## RbTlS in P3m1, Te_S, site fraction 1/9
r2SCAN+D4 results
substitutional energy: 0.2 eV

## Nb2S in C2/m, Se_S (site 1 of 2), site fraction 1/12
PBEsol results
substitutional energy: 0.6 eV

## MoRu2Ni in P4/mmm, Co_Ru, site fraction 1/16
PET-OMat-S (machine-learned potential) results
substitutional energy: 0.1 eV

## CaWO4 in I4_1/amd, vanadium at the tungsten position, site fraction 1/6
PBEsol results
substitutional energy: 1.7 eV

## CaAg2GaS4 in I-42m, O substituting for S, 1 in 16
r2SCAN results
substitutional energy: -1.0 eV

## LiLa2FeO6 in R-3, Bi_Li, site fraction 1/4
PBEsol results
remark: not the ground state
substitutional energy: 3.8 eV

## LaMnAl11 in P-1, Ni substituting for Al (next to 10 Al), 1 in 22
PBEsol results
substitutional energy: -1.6 eV

## Sc4InSe6 in P2_1/m, Zn_In, site fraction 1/4
PET-OMAD-S (machine-learned potential) results
remark: doubtful: a label or description may not fit the structure that was computed
substitutional energy: 0.2 eV

## BaSrHfZrO6 in P2_1, Sc_Ba, site fraction 1/4
PBEsol results
substitutional energy: 1.9 eV

## Sc4As3Te in Cmmm, P_Te, site fraction 1/4
PET-MAD-S 1.6 (machine-learned potential) results
substitutional energy: -0.7 eV

## GeSi7 in P1, Sb_Si (site 6 of 14), site fraction 1/28
revTPSS results
remark: doubtful: it includes the strain energy of another functional's geometry
substitutional energy: 0.9 eV

## Co2FeSi in Fm-3m, Sb_Si, site fraction 1/8
PET-OMat-S (machine-learned potential) results
substitutional energy: 2.1 eV

## Hf5S4Se6 in P-1, Te_S (site 2 of 2), site fraction 1/8
HSE06+D3(BJ) results
remark: doubtful: it includes the strain energy of another functional's geometry
substitutional energy: 1.5 eV

## Ba2Bi2Se5 in P-3m1, Te_Se (next to 3 Bi), site fraction 1/20
rVV10 results
substitutional energy: 0.2 eV

## CrB-type TaB, Cd_Ta, site fraction 1/14
LAK results
remark: doubtful: it includes the strain energy of another functional's geometry
substitutional energy: 4.8 eV

## ZrRhSn in P-62c, Pb_Sn, site fraction 1/12
r2SCAN results
substitutional energy: 0.8 eV